Compound & Space group & Case & Theory & Result \\
\hline
W2Co2CS & Pmn21 & +3% uniaxial strain along [010] & DFT-PBE & longest center-to-vertex distance in the Co coordination polyhedron 2.092 Å; ⟨ε$_⊥$⟩ -2.089 % \\
orthorhombic WCo$_7$ intermetallic & Pmm2 & biaxially strained by +1.5% in the (100) plane & DFT-PBE & longest center-to-vertex distance in the Co coordination polyhedron 2.670 Å; relative change in the (100) interplanar spacing -1.166 % \\
orthorhombic NbMoRuCo intermetallic & Pmmm & biaxially strained by -1% in the (100) plane & DFT-PBEsol & longest center-to-vertex distance in the Co coordination polyhedron 2.721 Å; relative change in the (100) interplanar spacing 1.274 % \\
monoclinic RuCo$_5$ intermetallic & P2/m & -1% uniaxial strain parallel to [010] & DFT-PBE & longest center-to-vertex distance in the Co coordination polyhedron 2.575 Å; ⟨ε$_⊥$⟩ 0.302 % \\